Q: What does HSE06@PBE give for HfZr3O8 (Pm) (+1.2% isotropic strain within the (001) plane)?
A: The computed smallest direct gap is 6.320 eV.

Task: estimate the rVV10 result for PtNiGeSi (Pmn21).
Answer: density of states within about 0.2 eV of the Fermi level 0.261 states/eV per atom

Q: What does GW (G0W0@PBE) give for Al2PAs (P3m1) (+2% isotropic strain within the (0001) plane)?
A: The computed smallest direct gap is 2.248 eV.

Task: estimate the DFT (PBE) result for Nb3VO8 (P2/m) (-4.5% isotropic strain within the (001) plane).
Answer: density of states within about 0.4 eV of the Fermi level 0.423 states/eV per atom, spin polarisation near the Fermi level 34.60 %, largest spin moment on one atom 1.623 μB, energy relative to the unstrained cell 37.10 meV/atom and mean in-plane stress, positive in tension -11.46 GPa

Q: What does HSE06@PBE give for MgZnGeO4 (I2_12_12_1) (+1.2% [010] uniaxial strain)?
A: The computed band gap is 4.24 eV.

Q: What does PW91 give for Sb2ScAlO6 (C2/m)?
A: The computed band gap is 1.17 eV.

Task: estimate the PET-OMat-S (machine-learned potential) result for Ti2TaCu3 (P3m1).
Answer: volume 14.9 Å³ per atom

Q: What does r2SCAN meta-GGA give for a sheet of MoSSe?
A: The mean in-plane Young's modulus of the sheet is 120.8 N/m.

Task: estimate the MACE-MPA-0 (machine-learned potential) result for CuFeV2O7 (C2) (remark: without LO-TO splitting).
Answer: top optical phonon 849 cm⁻¹

Task: estimate the PET-OMat-S (machine-learned potential) result for HfSiC2 (P3m1).
Answer: shear modulus (Hill average) 48.03 GPa, Young's modulus (Hill average) 131.1 GPa, elastic constant C11 282.1 GPa, elastic constant C12 88.90 GPa, elastic constant C13 99.82 GPa and elastic constant C33 320.0 GPa

Q: What does DFT (PBE) give for TaNb3N4 (Pmm2) (at 1.5 GPa)?
A: The mean electron mass is 0.48 electron masses.

Q: What does DFT (PBEsol) give for SrCaCd4As4 (C2/m)?
A: The shear modulus (Hill average) is 30.97 GPa, the Young's modulus (Hill average) is 78.08 GPa, the Poisson's ratio (Hill average) is 0.261, the longitudinal speed of sound in a polycrystal is 3.990 km/s and the transverse speed of sound in a polycrystal is 2.270 km/s.

Q: What does PET-OMat-S (machine-learned potential) give for Al2PSb (P-4m2) (+2.4% [100] uniaxial strain)?
A: The lowest optical phonon at the zone centre (negative if imaginary) is 96.89 cm⁻¹.

Task: estimate the GW (G0W0@PBE) result for ZnSiN2 (P3m1) (+1.2% isotropic strain within the (0001) plane).
Answer: computed smallest direct gap 1.639 eV

Task: estimate the PBE+D3(BJ) result for Ag3AuI4 (P3m1).
Answer: energy of formation -0.31 eV per atom

Task: estimate the DFT (PBEsol) result for PbZnTe2 (R-3m).
Answer: volume 28.3 Å³ per atom